compound & space group & system & functional & remark & result \\
\hline
hydroxylated α-Al$_{2}$O$_{3}$(0001) with a bridging OH density of 15.3 nm⁻² & - & band of the bend of OH bonded to two Al and Hf (the lower in wavenumber of 2 such; 2 modes per cell) at the reacting site before the step O-H* + O-Hf(OH)3* → (O)2Hf(OH)2* + H2O (earlier: HfCl4 binds at O-H and loses Cl as HCl, then H2O replaces the grafted group's Cl with OH, releasing HCl (three times)), cell covering 1.4 square nanometres & r²SCAN+rVV10 & not checked against measurements; less sure, as it couples to atoms that were held & infrared intensity per cell for polarization perpendicular to the surface 12 km/mol \\
a-SiO$_{2}$ (4.1 OH/nm²) & - & band of the antisymmetric C-H stretch of CH2 bonded to C and N (mixed with the symmetric C-H stretch of CH3 bonded to C; the higher in wavenumber of 2 such; one mode per cell) at the reacting site before the step (O)2Hf(NEtMe)2* + H2O → (O)2Hf(NEtMe)(OH)* + HNEtMe (earlier: Hf(NEtMe)4 binds at O-H and loses NEtMe as HNEtMe, then the grafted group loses NEtMe as HNEtMe to another O-H), cell covering 1.5 square nanometres & rev-vdW-DF2 & one small patch, and a learned potential made the glass & d$_{avg}$ of the bonds involved in the stretching mode 1.107 Å \\
Ge(001) surface with a 2×1 surface unit cell and H termination & - & reaction GeCl2(g) + H* → GeHCl2* (insertion in a surface bond) at a surface Sn atom next to Ge, cell cross-section 2.56 nm² parallel to the surface & HSE06-D3(BJ)//r²SCAN+rVV10 & not checked against measurements & adsorption energy of the reactant before it reacts (negative values mean binding) -0.94 eV; overall reaction energy, from the separated reactants to the product -1.48 eV \\
monoclinic HfO2 & P21/c & S on O's site next to interstitial F, in its lowest form at each charge & r²SCAN & not checked against measurements & relaxation volume for q = -1, E$_{F}$ at the VBM 9.3 Å^3; relaxation volume in charge state -1 with the Fermi level at the conduction band minimum 8.4 Å^3; sensitivity of the defect formation energy to biaxial tensile strain in the (001) plane, charge state -1, electron chemical potential at the VBM -222 meV/%; linear coefficient of E$_{f}$(ε) for uniaxial stress in the [100] direction, ε > 0 in tension, charge state -1, ε$_{F}$ at the VBM -58 meV/% \\
the reaction Ta(N(CH3)2)5(NH2)* + H* → Ta(N(CH3)2)4(NH2)* + HN(CH3)2* on N-terminated ε-TaN(10-11) & - & - & harmonic transition-state theory on r²SCAN+rVV10//rev-vdW-DF2 & the same calculation in rev-vdW-DF2 missed its lab check on barriers; only an estimate, as no saddle converged & log10 of the forward rate constant in s⁻¹ at 200 °C, per site at unit coverages 8.4; log10 of the forward rate constant in s⁻¹ at 300 °C, per site at unit coverages 9.5; log10 of the forward rate constant in s⁻¹ at 400 °C, per site at unit coverages 10.3; log10(k$_{rev}$/s⁻¹) at 300 °C, per site at unit coverages -6.4 \\
reactant complex (RC) for the ligand-exchange reaction TaF$_{5}$ + SiCl(CH$_{3}$)$_{3}$ → TaClF$_{4}$ + SiF(CH$_{3}$)$_{3}$ in the gas phase & - & singlet spin state & ωB97X-D3(BJ) & - & Si–F separation for the bond created by the reaction 3.27 Å; Mayer bond order of the new Si–F bond made by the reaction 0.00 \\
Si–Si bond scission in SiF$_{3}$-SiF$_{3}$ (Si cluster model) by aqueous HF$_{2}$⁻ & - & 3 added explicit waters, c(etchant) = 1 mol/L, along the associative path & PBE0-D3(BJ)/SMD//B3LYP-D4 & this method missed its lab check & Gibbs free energy of activation ΔG‡ at 25 °C for the greatest climb from the reactants or any previously reached minimum 46.2 kJ/mol; per-bond log10 TST rate (rate in s⁻¹) for 1 M etchant at T = 25 °C 4.7 \\
the gas-phase protolysis SiBr4 + CH3CH2OH → SiBr3OCH2CH3 + HBr & - & - & PBE0-D3(BJ)//ωB97X-D3(BJ) & the same calculation in ωB97M-V missed its lab check on activation energies; part of the path wasn't followed, so the barrier may be higher & ΔH‡(298 K) relative to separated reactants on the singlet surface 46.7 kJ/mol \\
O-adsorbed Ag(111) (θ = 20.8 O/nm², initially adsorbate-free surface) & - & reaction H2O(g) → O(surface) + H2(g), simulation cell with a 0.86 nm² cross-section parallel to the surface & RPBE//r²SCAN+rVV10 & r2SCAN+rVV10 missed its lab check; a rebuilt layer, which a real surface needn't reach; the slab may be too thin & mean energy of reaction for building up this coverage from zero 2.40 eV \\
cubic diamond (carbon) & - & substitutional strontium impurity (SrC), charge state +1, 3 unpaired electrons, free-carrier scattering neglected, defect concentration 1 × 10²⁰ cm⁻³ & PBEsol (partly with r²SCAN force constants) + T-matrix and Boltzmann transport & the same calculation in r2SCAN missed its lab check on dopants that give free carriers; leaves out scattering by the defect's spin or reorientation; from a small supercell, whose images affect the defect strongly & lattice thermal conductivity at room temperature with defect scattering from the mass difference only 572 W m-1 K-1; lattice thermal conductivity κ$_{L}$ at room temperature including only the force-constant perturbation of the defect 524 W m-1 K-1 \\
amorphous In-Ga oxide (In:Ga = 2:1) & - & In atom (bonded to 6 O; 3.25 Å from the defect) at an O vacancy holding one H (charge -1; as H on metal; the missing O was bonded to 2 In and 1 Ga; nearest metals Ga at 1.8 Å, In at 2.0 Å, In at 2.4 Å, In at 3.4 Å and In at 3.5 Å) & LAK on r²SCAN geometries & such values missed their lab check, which had only other elements; a learned potential made the glass; it may ionize in a larger cell; metals trap two of the electrons, and in HSE06 such forms are almost never as stable as charge +1; includes a lasting rearrangement of the glass & indium-115 quadrupolar coupling C_Q 51 MHz \\
a Si dangling bond (backed by one Ge, one O and one Si) near the interface of HfO2/SiO2 on Si0.75Ge0.25(001) strained to Si & - & 0.6 Å into the Si0.75Ge0.25 from interface 1, the upper (001) face of Si0.75Ge0.25 against SiO2, total charge -1, reaction: Si-H → bare Si + H in a nearby bond & HISS & one path at one site in one model; the bonds that change differ from those named; the same calculation in HSE06 missed its lab check & reverse energy barrier 0.61 eV \\
clean TiN(100) surface & - & surface N atom (bonded to 5 Ti, and to W of the adsorbate; level with the adsorbate-free surface's top heavy atom) beside intact adsorbed WCl5, θ = 0.86 nm⁻² & r²SCAN+rVV10 & - & shortest N-Ti bond distance 2.03 Å; d$_{max}$(N–Ti) 2.16 Å; bond length between surface N and adsorbate W 2.15 Å \\
MnCl$_{2}$(10$\bar{1}$4) slab & - & top Mn atom (originally bonded to 5 Cl) carrying 2 C2H5 (the surface has 2 Cl fewer), simulation cell with a 1.58 nm² cross-section parallel to the surface & r²SCAN+rVV10 & a state may be metastable & Bader charge on Mn 1.27 e; total Bader charge on the ligands -1.11 e; outward atomic displacement of Mn 0.13 Å; bond length from the Mn atom to its nearest bonded surface atom 2.51 Å; number of surface atoms still bonded to the Mn atom 2 \\
bilayer of a-Al$_{2}$O$_{3}$ on top of a-InGaZnO$_{4}$ & - & interstitial O (charge 0; 5.3 Å into the amorphous InGaZnO4 from the interface; nearest its centre are O at 0.0 Å, O at 1.4 Å and Ga at 1.9 Å) in a stack & PBEsol on HSE06 geometries & atoms' shifts narrowly missed their lab check; one small model of the interface; includes a wider rearrangement of the stack & initial-state Zn 2p BE with the defect minus that without it, for one atom 2.8 Å from the defect center -0.20 eV; initial-state Zn 2p BE with the defect minus that without it, for one atom 2.9 Å from the defect center 0.03 eV; initial-state Zn 2p BE with the defect minus that without it, for one atom 3.0 Å from the defect center -0.24 eV; initial-state O 1s BE with the defect minus that without it, for one atom 3.0 Å from the defect center 0.03 eV; initial-state O 1s BE with the defect minus that without it, for one atom 3.1 Å from the defect center -0.29 eV; change in O 1s binding energy on introducing the defect (initial-state model, single atom, lower in value of 2 kinds of site 3.2 Å from the defect centre) 0.00 eV \\
zinc-blende ZnS(110) with one H$_{2}$S per outermost Zn, two thirds intact and one third as SH + H & - & Zn atom (in C2H5Zn; bonded to C, and to 3 S of the surface) of the adsorbed product of the step S-H* + ZnEt2 → S-ZnEt* + C2H6, θ = 0.82 nm⁻² & PBEsol ΔSCF on r²SCAN+rVV10 geometries & its lab check passed, but had no case like this; the surface is metastable, as it has a lower form; the product may have lower forms & E$_{B}$(Zn 2p3/2) − E$_{B}$(substrate Zn 2p3/2) -0.60 eV \\
aqueous cleavage of the Si-O bond of Si(CH$_{2}$NH$_{2}$)(OH)$_{2}$-OSiH$_{3}$ (a cluster model of a low-k film or a silane's monolayer) by H$_{3}$PO$_{4}$ & - & 3 added explicit waters, c(etchant) = 1 mol/L, along the associative path & ωB97M-V/C-PCM//B3LYP-D4 & this method missed its lab check & ΔG of the reactant complex vs. separated reactants (25 °C) -40.9 kJ/mol; G(TS1) − G(separated reactants) for Si–O formation at 25 °C -11.6 kJ/mol; Gibbs energy of the addition intermediate at 25 °C measured from the isolated reactants -22.0 kJ/mol; free-energy change from the separated reactants to the second transition state (Si–O bond scission accompanied by hydrogen transfer) at 25 °C 10.7 kJ/mol; Gibbs free energy change from the separated reactants to the product complex at 25 °C -26.7 kJ/mol \\
monoclinic zirconium oxide & P2$_{1}$/c, #14 & osmium-for-zirconium substitution (OsZr), charge 0, spin 1, about C1 symmetry, nucleus: Zr with 7 O at 2.06 to 2.33 Å, 3.36 Å from the atom with the most spin & DD-PBE0 on HSE06 geometries & hardly checked against measurements for such a metal; the isotropic part is numerically unsure by about 3 MHz; the isotropic part lacks core polarization & ⁹¹Zr isotropic hyperfine coupling constant -8.79 MHz \\
β-Si3N4(0001) with 6.0 OH and 6.0 NH per nm² & - & C atom (bonded to H, O and 2 C) of intact adsorbed AlMe2(OiPr), coverage 0.67 per nm² & HSE06 ΔSCF on r²SCAN+rVV10 geometries & not checked against measurements; the surface is metastable, as it has a lower form & ΔBE(C 1s) vs. C bonded to H, O and 2 C in AlMe2(OiPr)(g) -0.18 eV \\
hexagonal SiC (silicon carbide) & P6$_{3}$mc, #186 & interstitial lithium at the basal 90° Shockley partial with an silicon core, 4H polytype, Burgers vector 1/3⟨1-100⟩, line along ⟨11-20⟩, glide plane (0001), core structure: glide set, with the double-period reconstruction, one defect per 12.3 Å of line & r²SCAN & - & shortest interatomic distance from Li in the bulk crystal (charge state +1) 1.89 Å; q_Löwdin(Li), bulk, defect charge +1 0.79 e \\
gas-phase ion-pair formation e⁻ + CoCp(CO)(py) → CoCp(CO)⁻ + pyridine⁺ + e⁻ & - & py: pyridine & PBE0-D3(BJ)//ωB97X-D3(BJ) & not checked against measurements; a ground state's spin is unsure & thermochemical onset at 0 K 8.76 eV \\
Na atom occupying an Ir site in amorphous Ir$_{45}$Ta$_{55}$ & - & avg. over sites & r²SCAN & a learned potential made the glass & Bader partial charge of sodium 0.72 e; QTAIM atomic volume of Na 6.5 Å^3; Na magmom 0 μ_B; minimum interatomic distance to Na 2.60 Å \\
Si$_{0.5}$Ge$_{0.5}$(100) with Si–OH and Ge–H on every dimer, alternating sides along the dimer row & - & F atom (in C4F6; bonded to C; F-C 1.39 Å; one of 3 alike) of reacted hexafluorobutadiene (inserted into a surface Ge-Si bond), θ = 0.82 nm⁻² & PBEsol ΔSCF on r²SCAN+rVV10 geometries & its lab check passed, but had no case like this; one random arrangement of the alloy; other products may be lower & F 1s core-level binding energy (CLBE, from the surface's pre-adsorption vacuum level, aligned to one measured peak) 691.20 eV \\
orthorhombic TiSi (titanium monosilicide) & Pnma, #62 & interstitial silver atom ($\mathrm{Ag_{i}}$) & RPBE on r²SCAN geometries & not checked against measurements; it pushes an atom of Si off its site & solution energy of Ag relative to bulk Ag 4.92 eV \\